Computed values

TaWO4 (110) surface in I4_1md, No. 109, 9.8 Å thick film
functional: PBEsol
surface energy: 1.45 J/m^2

WMoC in P21212, (010) surface, 7.8 Å film
functional: PBE
surface energy: 3.27 J/m^2

Na2HgO2 (110) surface in I4/mmm, No. 139, 7.4 Å thick film
functional: PBE
surface energy: 0.22 J/m^2

Sc3Ga2N5 (001) surface in C2/m, No. 12, 4.9 Å thick film
functional: PET-OMat-S (machine-learned potential)
surface energy: 1.73 J/m^2

B2 CoFe (110) surface, 12.1 Å thick film
functional: PBE
surface energy: 2.30 J/m^2

ZrCuSi2 (100) surface in P4/nmm, No. 129, 3.7 Å thick film
functional: AM05
remark: doubtful: it includes the strain energy of another functional's geometry
surface energy: 2.07 J/m^2

Nb2C in P-3m1, (11-20) surface, 7.8 Å film
functional: PBEsol
remark: doubtful: it includes the strain energy of another functional's geometry
surface energy: 3.29 J/m^2

HfTiCSi in Pmn21, (100) surface, 9.1 Å film
functional: r2SCAN
remark: doubtful: it includes the strain energy of another functional's geometry
surface energy: 2.07 J/m^2